Calculated properties

Compound, System, Theory, Remark, Adsorption energy of the reacted state relative to the gas-phase molecule (negative if exothermic) [eV]
trisilylamine adsorbed on bare amorphous InGaZnO4, "coverage 0.86 per nm², reacted: split into Si3NH8 (on O and Zn) and H (on Ga), 1 Si-H bond opened", RPBE-D3//r²SCAN+rVV10, "not checked against measurements; one small patch, and a learned potential made the glass; other products may be lower", -2.60